Computed values

crystal & space group & case & functional & result \\
\hline
WTaS2Se2 & P-6m2 & - & rVV10 & lowest zone-centre optic mode frequency (negative when imaginary) 19.84 cm⁻¹ \\
ZrTl2F6 & #164 & ε_biax = +3% in the (0001) plane & GGA-PBEsol & E_strained − E_unstrained 4.195 meV atom⁻¹; avg. in-plane stress (+ = tension) 1.248 GPa \\